Computed values

| crystal | space group | case | theory | remark | E_vac − E_VBM [eV] |
|---|---|---|---|---|---|
| ErHS | P4/nmm | (211) surface | r2SCAN | 4f levels left out | 4.67 |
| K4BeP2 | R-3m | (0001) surface | r2SCAN+rVV10 | - | 2.44 |
| InCl3 | C2/m | (001) surface | r2SCAN+rVV10 | - | 8.41 |
| zinc-blende GeSi | F-43m | (210) surface | r2SCAN+rVV10 | - | 4.87 |
| RbTl2F3 | C2/c | (010) surface | r2SCAN+rVV10 | - | 5.64 |
| LaAlF₆ (lanthanum aluminum fluoride) | R-3 | (11-20) face | r2SCAN+rVV10 | - | 9.54 |
| Li₂SrO₂ (lithium strontium oxide) | P-3m1 | (01-13) face | r2SCAN | - | 3.88 |
| Lu₂NI₂F | P-4m2 | (001) face | r2SCAN+rVV10 | - | 5.69 |
| K2ThP2 | P-3m1 | (0001) surface | r2SCAN+rVV10 | - | 1.49 |
| MgTl₂O₂Cl₄ | C2/m | (001) face | r2SCAN+rVV10 | - | 8.05 |
| MgMoO₃ (magnesium molybdenum oxide) | C2/m | (110) face | r2SCAN | - | 4.12 |
| Cs₃ScAs₂ (cesium scandium arsenide) | Ibam | (100) face | r2SCAN+rVV10 | - | 1.59 |